Calculated properties

## Cs$_2$TeSe$_2$ in Cmc2$_1$, no. 36
DFT (PBE) results
mean nearest-neighbour (NN) separation for selenium: 2.595 angstrom

## ThSe$_2$S in Pm, no. 6
r2SCAN+D3(BJ) results
mean nearest-neighbour (NN) separation for selenium: 2.478 angstrom
mean nearest-neighbour (NN) separation for sulfur: 2.562 angstrom

## Tl$_3$AsSeS$_2$ in Cm, no. 8
DFT (r2SCAN) results
mean nearest-neighbour (NN) separation for selenium: 2.420 angstrom
mean nearest-neighbour (NN) separation for sulfur: 2.248 angstrom

## Sb$_4$Se$_3$Te$_3$ in Cm, no. 8
DFT (PBEsol) results
mean nearest-neighbour (NN) separation for selenium: 2.737 angstrom

## Li3PSe2S2 in Fmm2
DFT (PBE) results
mean nearest-neighbour (NN) separation for selenium: 2.233 angstrom

## LiSbSe$_2$ in P2$_1$/m, no. 11
DFT (PBE) results
mean nearest-neighbour (NN) separation for selenium: 2.615 angstrom

## Na$_3$SbSe$_2$S$_2$ in Fmm2, no. 42
DFT (PBE) results
mean nearest-neighbour (NN) separation for selenium: 2.519 angstrom